Computed values

Crystal & System & Theory & Remark & Height of its centre of mass above the sheet's mid-plane [Å] & in-plane radial distance r of the center of mass from the defect center [Å] & Molecular-axis tilt from the membrane normal [deg] & net Bader charge on the molecule [e] & Closest H(molecule)···W(sheet) contact [Å] & Closest H(molecule)···S(sheet) contact [Å] \\
\hline
one H2 molecule on free-standing monolayer 1H-WS2 with a vacancy of one W and three of its S neighbours (cut from the upper face) & at its physisorption minimum on the upper side & r2SCAN+rVV10 & the defect has reconstructed, with an atom moved to another site; the molecule can also react with the sheet & 3.33 & 1.85 & 77 & -0.01 & 3.78 & 3.24 \\